Simulation summary

amorphous InGaZnO4 (cooled at 3 K/ps), O atom (of a hydroxyl; neighbours In at 2.08 Å (which has 6 O), In at 2.16 Å (5 O); H at 0.981 Å; 0.98 Å from the defect) at interstitial H (charge -1; as a hydroxyl; nearest metals Ga at 2.4 Å, Ga at 2.4 Å, In at 2.6 Å, In at 2.7 Å and In at 2.9 Å) by r2SCAN (remark: such values missed their lab check; a learned potential made the glass; metals trap two of the electrons, and in HSE06 such forms are almost never as stable as charge +1; the sign means little, as η is near 1) -> ¹⁷O quadrupolar coupling constant C_Q 6.61 MHz, EFG asymmetry parameter η 0.88
amorphous In-Ga-Zn-O (In:Ga:Zn = 4:1:1), O atom (bonded to 4 In; 2.74 Å from the defect) at an O vacancy holding one H (charge -1; as H on metal; the missing O was bonded to 2 In and 1 Ga; nearest metals In at 1.7 Å, In at 1.8 Å, In at 2.1 Å, In at 3.0 Å and In at 3.6 Å) by LAK on r2SCAN geometries (remark: such values missed their lab check; a learned potential made the glass; it may ionize in a larger cell; metals trap two of the electrons, and in HSE06 such forms are almost never as stable as charge +1) -> ¹⁷O quadrupolar coupling constant C_Q 3.03 MHz
amorphous InGaO_x (In/Ga = 1/1), O atom (neighbours In at 2.02 Å (which has 6 O), In at 2.15 Å (7 O), In at 2.16 Å (5 O), In at 2.30 Å (4 O); 3.28 Å from the defect) at an O vacancy holding one H (charge -1; as H on metal; the missing O was bonded to 3 In and 1 Ga; nearest metals In at 2.0 Å, Ga at 2.1 Å, In at 2.2 Å, In at 2.4 Å and Ga at 3.2 Å) by r2SCAN (remark: such values missed their lab check; a learned potential made the glass; it may ionize in a larger cell; metals trap two of the electrons, and in HSE06 such forms are almost never as stable as charge +1; the sign means little, as η is near 1) -> ¹⁷O quadrupolar coupling constant C_Q -2.38 MHz, EFG asymmetry parameter η 0.86
amorphous InZnO_x (In/Zn = 1/2), O atom (bonded to 1 In and 2 Zn; to 2 In and 2 Zn without the defect; 3.87 Å from the defect) at interstitial H (charge +1; as a hydroxyl; nearest metals Zn at 2.4 Å, Zn at 2.6 Å, Zn at 2.6 Å, In at 2.7 Å and In at 2.8 Å) by LAK on r2SCAN geometries (remark: such values missed their lab check; a learned potential made the glass) -> ¹⁷O quadrupolar coupling constant C_Q 2.03 MHz
amorphous In-Ga-Zn-O (In:Ga:Zn = 2:1:1), O atom (bonded to 2 In and 1 Ga; 2.99 Å from the defect) at an O vacancy (charge +2; the missing O was bonded to 1 In, 1 Ga and 2 Zn; nearest metals Zn at 1.9 Å, In at 2.4 Å, Zn at 2.8 Å, Ga at 2.8 Å and Ga at 3.6 Å) by LAK on r2SCAN geometries (remark: such values missed their lab check; a learned potential made the glass; includes a lasting rearrangement of the glass) -> ¹⁷O quadrupolar coupling constant C_Q 4.03 MHz
amorphous GaZnO_x (Ga/Zn = 1/5), O atom (bonded to 1 Ga and 3 Zn; 3.11 Å from the defect) at an O vacancy holding one H (charge +1; as H on metal; the missing O was bonded to 4 Zn; nearest metals Zn at 1.7 Å, Zn at 2.1 Å, Zn at 2.7 Å, Zn at 2.7 Å and Ga at 3.2 Å) by LAK on r2SCAN geometries (remark: such values missed their lab check; a learned potential made the glass; the sign means little, as η is near 1) -> ¹⁷O quadrupolar coupling constant C_Q -1.99 MHz
amorphous In-Ga-Zn oxide (In:Ga:Zn = 3:2:1), O atom (bonded to 4 In; 3.50 Å from the defect) at interstitial H (charge -1; as H on metal; nearest metals Ga at 1.8 Å, In at 2.0 Å, Zn at 2.4 Å, In at 2.5 Å and Ga at 2.8 Å) by HSE06 on r2SCAN geometries (remark: such values missed their lab check; a learned potential made the glass; usually not the lowest form at this charge; includes a lasting rearrangement of the glass) -> ¹⁷O quadrupolar coupling constant C_Q 3.13 MHz
amorphous In-Ga-Zn oxide (In:Ga:Zn = 1:3:6), O atom (neighbours Ga at 1.82 Å (which has 4 O), Zn at 1.87 Å (4 O), Zn at 1.90 Å (4 O); 2.68 Å from the defect) at interstitial H (charge -1; as H on metal; nearest metals Zn at 1.6 Å, Zn at 1.6 Å, In at 2.7 Å, Zn at 3.1 Å and Zn at 3.2 Å) by LAK on r2SCAN geometries (remark: such values missed their lab check; a learned potential made the glass; usually not the lowest form at this charge; includes a lasting rearrangement of the glass) -> ¹⁷O quadrupolar coupling constant C_Q 4.37 MHz, EFG asymmetry parameter η 0.33
amorphous GaZnO_x (Ga/Zn = 2/1), O atom (bonded to 2 Ga and 1 Zn; 2.81 Å from the defect) at an O vacancy holding one H (charge -1; as H on metal; the missing O was bonded to 3 Ga; nearest metals Ga at 1.8 Å, Ga at 2.4 Å, Ga at 2.5 Å, Ga at 2.6 Å and Zn at 3.0 Å) by LAK on r2SCAN geometries (remark: such values missed their lab check; a learned potential made the glass; metals trap two of the electrons, and in HSE06 such forms are almost never as stable as charge +1) -> ¹⁷O quadrupolar coupling constant C_Q 4.98 MHz
amorphous In-Ga-Zn-O (In:Ga:Zn = 3:1:1), O atom (bonded to 4 In at 2.12 to 2.27 Å), defect-free, quenched sample 1 by LAK on r2SCAN geometries (remark: such values missed their lab check; a learned potential made the glass) -> ¹⁷O quadrupolar coupling constant C_Q 1.99 MHz
amorphous Ga-Zn oxide (Ga:Zn = 5:1), O atom (bonded to 2 Ga and 1 Zn; 2.88 Å from the defect) at interstitial H (charge -1; as H on metal; nearest metals Ga at 1.7 Å, Ga at 2.0 Å, Ga at 2.5 Å, Zn at 2.9 Å and Ga at 3.1 Å) by HSE06 on r2SCAN geometries (remark: such values missed their lab check; a learned potential made the glass; usually not the lowest form at this charge) -> ¹⁷O quadrupolar coupling constant C_Q 3.49 MHz
amorphous In-Ga-Zn-O (In:Ga:Zn = 1:3:2), O atom (bonded to 2 Ga and 1 Zn at 1.87 to 2.20 Å), defect-free, quenched sample 1 by LAK on r2SCAN geometries (remark: such values missed their lab check; a learned potential made the glass) -> ¹⁷O quadrupolar coupling constant C_Q 5.37 MHz
amorphous In-Zn oxide (In:Zn = 1:1), O atom (bonded to 2 In and 1 Zn; 2.81 Å from the defect) at interstitial H (charge -1; as H on metal; nearest metals Zn at 1.7 Å, In at 1.9 Å, Zn at 2.5 Å, Zn at 3.2 Å and In at 3.3 Å) by LAK on r2SCAN geometries (remark: such values missed their lab check; a learned potential made the glass; usually not the lowest form at this charge) -> ¹⁷O quadrupolar coupling constant C_Q 4.51 MHz
amorphous InGaO_x (In/Ga = 3/1), O atom (bonded to 2 In and 1 Ga; to 3 In and 1 Ga without the defect; 2.82 Å from the defect) at an O vacancy (charge +2; the missing O was bonded to 2 In and 2 Ga; nearest metals In at 2.2 Å, Ga at 2.4 Å, In at 2.5 Å, Ga at 2.6 Å and Ga at 3.4 Å) by HSE06 on r2SCAN geometries (remark: such values missed their lab check; a learned potential made the glass; includes a lasting rearrangement of the glass) -> ¹⁷O quadrupolar coupling constant C_Q -5.38 MHz
amorphous In-Ga-Zn-O (In:Ga:Zn = 2:3:1), O atom (bonded to 2 Ga and 1 Zn at 1.83 to 2.24 Å), defect-free, quenched sample 2 by LAK on r2SCAN geometries (remark: such values missed their lab check; a learned potential made the glass) -> ¹⁷O quadrupolar coupling constant C_Q 4.61 MHz
amorphous In-Ga-Zn oxide (In:Ga:Zn = 4:2:3), O atom (bonded to 1 In and 2 Ga at 1.91 to 2.14 Å), defect-free, quenched sample 5 by r2SCAN (remark: such values missed their lab check; a learned potential made the glass) -> ¹⁷O quadrupolar coupling constant C_Q 3.82 MHz, EFG asymmetry parameter η 0.46
amorphous In-Ga-Zn oxide (In:Ga:Zn = 5:1:3), O atom (bonded to 2 In and 2 Zn at 1.91 to 2.50 Å), defect-free, quenched sample 4 by HSE06 on r2SCAN geometries (remark: such values missed their lab check; a learned potential made the glass) -> ¹⁷O quadrupolar coupling constant C_Q -2.67 MHz